{"compound": "NiTeO4", "space_group": "No. 74", "system": "neutral vacancy on the O sublattice (next to 1 Ni and 2 Te), cell size N_atoms = 24", "method": "DFT-r2SCAN", "remark": "not the ground state", "average outward movement of the atoms coordinating the defect site [angstrom]": -0.044, "largest displacement of a host atom [angstrom]": 0.697}
{"compound": "Pt5Cu4 intermetallic", "space_group": "No. 1", "system": "neutral vacancy on the Pt sublattice (site 2 of 5), cell size N_atoms = 36", "method": "DFT-r2SCAN", "average outward movement of the atoms coordinating the defect site [angstrom]": -0.054, "largest displacement of a host atom [angstrom]": 0.117}
{"compound": "LaRh2Zn3 intermetallic", "space_group": "No. 191", "system": "neutral La-on-Rh antisite defect, cell size N_atoms = 36", "method": "DFT-r2SCAN", "average outward movement of the atoms coordinating the defect site [angstrom]": 0.225, "largest displacement of a host atom [angstrom]": 0.227}
{"compound": "vanadium tungsten molybdenum telluride (V2WMoTe8)", "space_group": "No. 156", "system": "neutral vacancy on the Mo sublattice, cell size N_atoms = 48", "method": "r2SCAN+rVV10", "average outward movement of the atoms coordinating the defect site [angstrom]": -0.047, "largest displacement of a host atom [angstrom]": 0.068}